First-principles data

Q: What does r2SCAN+rVV10 with HSE06 band edges + a hydrogenic model with r2SCAN's band mass give for Gd_{Cd} in zinc-blende cadmium telluride (F-43m, no. 216) (in the growth that favours it most, with chemical potentials relative to the elements of -2.64 eV for Gd and 0 eV for Cd) (remark: the guest's 4f shell is frozen; not checked against measurements)?
A: The formation energy with Fermi level at valence band top (charge 0) is 1.58 eV.

Task: estimate the r2SCAN with HSE06 band edges result for vanadium substituting for Al in Al1 Ga3 P4 (P-43m, no. 215) (an ordered alloy, in the growth that favours it most, with chemical potentials relative to the elements of -1.72 eV for V and -1.37 eV for Al) (remark: not checked against measurements).
Answer: formation energy with Fermi level at valence band top (charge +1) 1.34 eV, formation energy with Fermi level at valence band top (charge 0) 1.48 eV, formation energy with Fermi level at valence band top (charge -1) 3.31 eV, formation energy with Fermi level at valence band top (charge -2) 5.91 eV and formation energy with Fermi level in mid gap 1.48 eV